bare Ru(0001) versus methylated amorphous SiO2 (a model of SiOCH), with 2.8 Si-CH3 and 1.4 OH per nm², initial uptake of bis(ethylcyclopentadienyl)ruthenium after the inhibitor C6H6 (100 Pa; a layer with a one-molecule gap in each cell wherever it stays), precursor at 10 Pa by transition-state theory on rev-vdW-DF2//r2SCAN+rVV10 (no better than guessing on published processes) (remark: this method missed its lab check on sticking probabilities; first steps on ideal surfaces, not a film's selectivity; one patch of a glass that a learned potential made; the limits are for a further step that takes 1 s or no time; the slab may have a lower form; this approach missed its lab check on selectivity; uptake on Ru(0001) is rough; uptake on SiOCH may be too high) → log10 uptake-rate ratio, Ru(0001) over SiOCH, at 150 °C (lower bound) 13.4, upper limit of the common logarithm of the uptake rate on Ru(0001) divided by that on SiOCH, 150 °C 16.4